Calculated properties

Mg2Zn3S2Se3 (R3m) / PET-OMAD-S (machine-learned potential) / E_form: -0.94 eV atom⁻¹
PbSr4Se5 (I4/m, #87) / rev-vdW-DF2 / E_form: -1.84 eV atom⁻¹
SnMg4Sb (P4/mmm, #123) / MACE-MPA-0 (machine-learned potential) / E_form: -0.21 eV atom⁻¹
Rb2Be2BrCl5 (Cm) / GGA-PBEsol / E_form: -1.70 eV atom⁻¹
Al3Cu2ZnZr2Sc (Amm2, #38) / r2SCAN+D3(BJ) / E_form: -0.44 eV atom⁻¹
Sn3PtBa (I4mm, #107) / LDA / E_form: -0.74 eV atom⁻¹
SnSc2MgO6 (R3, #146) / vdW-DF-C09 (remark: doubtful: it includes the strain energy of another functional's geometry) / E_form: -3.15 eV atom⁻¹
LiH3O2 (C2/m, #12) / SevenNet-0+D3(BJ) (machine-learned potential) / E_form: -1.41 eV atom⁻¹ [experiment: formation enthalpy -790.5 kJ/mol (298 K)]
NaSrCO3F (P-6m2) / MS2 / E_form: -2.31 eV atom⁻¹
Ag2ZnTiS2Te2 (Fmm2) / vdW-DF-cx (remark: doubtful: it includes the strain energy of another functional's geometry) / E_form: -0.44 eV atom⁻¹
Hg3PClI2 (Pm, #6) / LDA / E_form: -0.54 eV atom⁻¹
CuIrZr (Cmcm, #63) / r2SCAN+D3(BJ)-ATM / E_form: -0.64 eV atom⁻¹
ordered Ba0.5Sr0.5Ni2 (Immm, #71) / HSE06 / E_form: 0.14 eV atom⁻¹
AlLaSi2 (P-3m1, #164) / HSE06 / E_form: -0.57 eV atom⁻¹
CoBa2Si (R3m, #160) / r²SCAN / E_form: -0.12 eV atom⁻¹
Zn2Au2YSr (P-3m1, #164) / rSCAN (remark: doubtful: it includes the strain energy of another functional's geometry) / E_form: -0.67 eV atom⁻¹
zinc sulfide (I4/m, #87) / WC (remark: doubtful: it includes the strain energy of another functional's geometry) / E_form: -0.69 eV atom⁻¹ [experiment: ZnS (sphalerite, F-43m): formation enthalpy -205.98 kJ/mol (298.15 K)]
ordered SrGaAlTe2.5S1.5 (P1, #1) / GGA-PBEsol / E_form: -0.95 eV atom⁻¹
HgCu2GeS2Se2 (Fmm2, #42) / HSE06 / E_form: -0.38 eV atom⁻¹
Al2InCNO (R-3m, #166) / r²SCAN / E_form: -1.06 eV atom⁻¹
ordered SnS1.75Te0.25 (R3m, #160) / vdW-DF3-opt1 / E_form: -0.45 eV atom⁻¹
scandium aluminate (R3c, #161) / RPA@r2SCAN / E_form: -3.58 eV atom⁻¹
Sc3Mg5 (I4/mmm, #139) / r²SCAN / E_form: -0.04 eV atom⁻¹
Ga2PtZr (Cmcm, #63) / LDA (remark: doubtful: it includes the strain energy of another functional's geometry) / E_form: -0.83 eV atom⁻¹